DFT results

- Ir<sub>4</sub>Pt<sub>2</sub>Al<sub>3</sub>Co<sub>3</sub> [I4/mmm, tetragonal]: PET-OMat-S (machine-learned potential) isotropic aggregate V<sub>S</sub> 2.552 km s⁻¹, Θ<sub>D</sub> (elastic) 356.5 K
- BaSr2Te3 [C2/c]: DFT (PBEsol) isotropic aggregate V<sub>S</sub> 1.991 km s⁻¹, Θ<sub>D</sub> (elastic) 195.8 K
- Ta<sub>2</sub>TiNb<sub>3</sub>W<sub>8</sub>Cr<sub>2</sub> [Pm, monoclinic]: PET-OMat-S (machine-learned potential) isotropic aggregate V<sub>S</sub> 2.270 km s⁻¹, Θ<sub>D</sub> (elastic) 300.4 K
- ScIn3Ga2Al4N10 [C2]: PET-MAD-S 1.6 (machine-learned potential) isotropic aggregate V<sub>S</sub> 4.091 km s⁻¹, Θ<sub>D</sub> (elastic) 586.6 K
- Ir4Co [R-3m]: r2SCAN meta-GGA isotropic aggregate V<sub>S</sub> 3.178 km s⁻¹, Θ<sub>D</sub> (elastic) 439.3 K
- CsRb<sub>3</sub>Ca<sub>2</sub>H<sub>8</sub> [Amm2, orthorhombic]: MACE-MPA-0+D3(BJ) (machine-learned potential) isotropic aggregate V<sub>S</sub> 2.253 km s⁻¹, Θ<sub>D</sub> (elastic) 270.7 K
- Li<sub>6</sub>VSbO<sub>8</sub> [P2, monoclinic]: SevenNet-l3i5 (machine-learned potential) isotropic aggregate V<sub>S</sub> 3.473 km s⁻¹, Θ<sub>D</sub> (elastic) 545.0 K
- Cd<sub>2</sub>Zn<sub>4</sub>S<sub>2</sub>TeSe<sub>3</sub> [Cm, monoclinic]: PET-MAD-S 1.6 (machine-learned potential) isotropic aggregate V<sub>S</sub> 2.159 km s⁻¹, Θ<sub>D</sub> (elastic) 247.7 K
- Ba4SeSTe2 [Pmm2, No. 25]: r2SCAN meta-GGA isotropic aggregate V<sub>S</sub> 2.070 km s⁻¹, Θ<sub>D</sub> (elastic) 201.2 K
- Ba<sub>2</sub>Cu<sub>3</sub>AgO<sub>4</sub> [C2/m, monoclinic]: SevenNet-0 (machine-learned potential) isotropic aggregate V<sub>S</sub> 1.916 km s⁻¹, Θ<sub>D</sub> (elastic) 245.7 K
- Be2SnSiSb2As2 [P1, No. 1]: DFT (PBEsol) isotropic aggregate V<sub>S</sub> 2.852 km s⁻¹, Θ<sub>D</sub> (elastic) 331.0 K
- MgCdZnTe<sub>3</sub> [Cm, monoclinic]: DFT (PBEsol) isotropic aggregate V<sub>S</sub> 1.739 km s⁻¹, Θ<sub>D</sub> (elastic) 183.6 K
- TaAgPt<sub>3</sub> [Cm, monoclinic]: r2SCAN meta-GGA isotropic aggregate V<sub>S</sub> 2.160 km s⁻¹, Θ<sub>D</sub> (elastic) 287.0 K
- Li4Si2Se3S3 [P1]: r2SCAN meta-GGA isotropic aggregate V<sub>S</sub> 2.415 km s⁻¹, Θ<sub>D</sub> (elastic) 289.8 K
- AlInCu [Ima2, orthorhombic]: MACE-MPA-0 (machine-learned potential) isotropic aggregate V<sub>S</sub> 1.928 km s⁻¹, Θ<sub>D</sub> (elastic) 248.6 K
- KLi<sub>2</sub>Sb [Pmmn, orthorhombic]: DFT (PBEsol) isotropic aggregate V<sub>S</sub> 2.081 km s⁻¹, Θ<sub>D</sub> (elastic) 229.2 K